Simulation summary

compound, symmetry, case, theory, remark, result
ZrHfO₄, "Pc, No. 7", "Zn_Hf center, polar orthorhombic phase, alternating Hf/Zr (001) layers, charge state -2", r2SCAN meta-GGA, -, Bader effective charge of an individual Zr atom at a distance of 3.6 Å from the defect center 2.68 e
HfF₄(100) with a single HfF₄ unit added, -, "reaction Hf* + F* + SiH4(g) → HfH* + SiH3F(g) at the added Hf atom (originally bonded to 6 F), surface area of 1.52 nm² per cell", HSE06-D3(BJ)//r2SCAN+rVV10, not checked against measurements, ΔE_rxn for the ligand-uptake step 0.88 eV
reaction W(CH3NCH2)(N(CH3)2)* → W(N(CH3)2)* + CH3NCH2* on Si-terminated tetragonal WSi2(112), -, -, harmonic transition-state theory on RPBE//rev-vdW-DF2, a much lower path may exist; an earlier saddle may be higher, lg(k_fwd/s⁻¹) at 200 °C 3.3; lg(k_fwd/s⁻¹) at 300 °C 5.2; lg(k_fwd/s⁻¹) at 400 °C 6.6
"4H-SiC(0001), with one OH on each top Si atom", -, "Cl atom (in ClMoO2; bonded to Mo) of the adsorbed product of the step O-H* + MoO2Cl2 → O-MoO2Cl* + HCl, coverage 1.02 per nm²", PBEsol ΔSCF on r2SCAN+rVV10 geometries, "its lab check passed, but had no case like this; an idealized termination; the product may have lower forms", BE(Cl 2p3/2) relative to E_vac of the surface prior to adsorption (single-line experimental calibration) 203.37 eV
"InEt3 adsorbed on hydroxylated wurtzite ZnO(10-10), with 3.0 terminal OH, 3.0 bridging OH and 3.0 H2O per nm²", -, "coverage 0.75 per nm², intact", rev-vdW-DF2//r2SCAN+rVV10, not checked against measurements, adsorbate binding energy Eb (more negative = stronger binding) -0.93 eV
amorphous 1:3:2 indium-gallium-zinc oxide, -, "O atom (bonded to 1 In, 2 Ga and 1 Zn at 1.92 to 2.17 Å), defect-free quenched configuration #4", LAK on r2SCAN geometries, such values missed their lab check; a learned potential made the glass, electric quadrupole coupling constant C_Q of the O-17 nucleus -3.76 MHz
beta-Si3N4, P63/m, "Pd on Si's site, net spin 3 μB at charge -1 and 2 μB at charge -2", HISS, the spin is unsure, configuration coordinate displacement ΔQ for the -1/-2 transition 2.03 amu^½ Å; largest atomic displacement between the -1 and -2 charge states 0.16 Å
reaction cyclo[CH(SiH)CHCHCHCH]* → cyclo[CH(Si)CHCHCHCH]* + H* on Ni/Si-terminated NiSi(010) (axes b < a < c), -, -, harmonic transition-state theory on optB88-vdW//rev-vdW-DF2, the same calculation in rev-vdW-DF2 missed its lab check on barriers, lg(k_fwd/s⁻¹) at 200 °C 6.6; lg(k_fwd/s⁻¹) at 300 °C 7.8; lg(k_fwd/s⁻¹) at 400 °C 8.6
vapor-phase In(OH) splitting into one indium atom and OH, -, -, PBE0-D3(BJ)//ωB97X-D3(BJ), not checked against measurements, BDE(0 K) 3.88 eV
gas-phase dissociative electron attachment e⁻ + InCl2(dmp) → InCl(dmp)⁻ + Cl, -, dmp: 3-dimethylaminopropyl, PBE0-D3(BJ)//ωB97X-D3(BJ), not checked against measurements, thermodynamic threshold (T = 0 K) 2.59 eV
hydroxylated m-HfO₂(001) surface at a bridging OH coverage of 7.6 nm⁻², -, "band of the skeletal bend at OH bonded to two Hf (mixed with the antisymmetric Hf-O stretch of OH bonded to two Hf; bend of OH bonded to two Hf; one mode per cell) at the reacting site before the step O-H* + HfCl4 → O-HfCl3* + HCl, in-plane cell area of 1.1 nm²", r2SCAN+rVV10, "less sure, as it couples to atoms that were held", contribution of the assigned motion to the band 41 %
"SrTiO₃/BaZrO₃ superlattice (perovskite structure, (111) orientation)", -, "3 and 1 cation planes in turn, stress-free, space group P1, pseudocubic axes a ≤ b ≤ c, single domain at 0 K and fixed strain", DFT-LDA, "the same calculation in r2SCAN+rVV10 missed its lab check; functionals disagree on how polar it is; the cell is polar, so this may be a frozen ferroelectric's response; omits the quantum motion that keeps real SrTiO3 non-polar", mean zero-frequency dielectric permittivity ε(0) 210; out-of-plane static dielectric constant 162; εs along a 244; static dielectric tensor component εbb 197; εc(0) 188
gas-phase reaction SiCl3(OH) → SiCl3 + OH, -, -, ωB97M-V//PBE0-D3(BJ), not checked against measurements, bond-breaking enthalpy at 298 K 542.3 kJ mol⁻¹; ΔG_rxn at 298 K and 1 bar 497 kJ mol⁻¹; ΔG_rxn at 500 K and 1 bar 466 kJ mol⁻¹; ΔG_rxn at 700 K and 1 bar 436 kJ mol⁻¹
bixbyite Y₂O₃, -, P_O center, r2SCAN meta-GGA, -, "nearest-neighbour P–O distance, charge state +5 1.60 Å; off-centre displacement of the P atom at charge +5 2.36 Å; nearest-neighbour P–O distance, charge state +1 1.77 Å; off-centre displacement of the P atom at charge +1 1.45 Å; nearest-neighbour P–Y distance, charge state -1 2.50 Å; off-centre displacement of the P atom at charge -1 0.58 Å"
"OH/Si(111) (1 ML, atop)", -, "surface O atom (bonded to Si, and to Si of the adsorbate; level with the adsorbate-free surface's top heavy atom) beside the adsorbed product of the step O-H* + SiMe3(NMe2) → O-SiMe3* + HNMe2, adsorption density 0.87 nm⁻²", PBEsol ΔSCF on r2SCAN+rVV10 geometries, "its lab check passed, but had no case like this; an idealized termination; the product may have lower forms", BE(O 1s) relative to E_vac of the surface prior to adsorption (single-line experimental calibration) 535.63 eV
isolated system of one neutral tin atom and one neutral barium atom, -, "lowest-energy state found, zero impact parameter, as a function of c.m. collision energy", scalar-relativistic r2SCAN, not checked against measurements, distance of closest approach at 1000 eV 0.742 Å; distance of closest approach at 3000 eV 0.534 Å